Calculated properties

crystal  space group  system  theory  mean radial displacement of the defect's first coordination shell (positive outward) [angstrom]  maximum host-atom displacement [angstrom]
Au2RhSc3  #123  neutral Au on the Rh site, calculated in a cell of 24 atoms  DFT-r2SCAN  0.045  0.058